[r2SCAN on r2SCAN+rVV10 geometries] clean Ag(111), surface Ag atom (bonded to 9 Ag, and to Cl of the adsorbate; level with the adsorbate-free surface's top heavy atom; one of 3 alike) beside the adsorbed product of the step TiCl4 → TiCl3* + Cl*, coverage 0.87 per nm² (remark: the product may have lower forms): ground-state Bader charge of Ag = 0.13 e, Bader charge of Ag with the core hole (hole charge included) = 0.56 e, range of initial-state Ag 3d5/2 core-level shifts among like atoms (max − min) = 0.07 eV
[r2SCAN] cubic ScAl (Pm-3m), Ag diffusion via vacancies, on Al's site, paired with a vacancy of Al: Bader charge on Ag at the saddle point = -1.53 e, μ(Ag) at the transition state = 0 μ_B, transition-state relaxation volume = 11.5 Å³, minimum Ag-Sc distance at the transition state = 2.86 Å, minimum Ag-Al distance at the transition state = 3.15 Å